DFT results

## aqueous [Si(C2O4)(OH)3]⁻, trigonal bipyramidal, singlet, ligand bound by 2 carboxyl O; ligand, in any protonation state: oxalate
B3LYP-D4/C-PCM with no outer waters results
shortest Si–O(carboxyl) bond length: 1.761 Å
d_max(Si–O_carboxyl): 1.890 Å
shortest distance from Si to a coordinated hydroxide oxygen: 1.661 Å
maximum Si–OH bond distance: 1.704 Å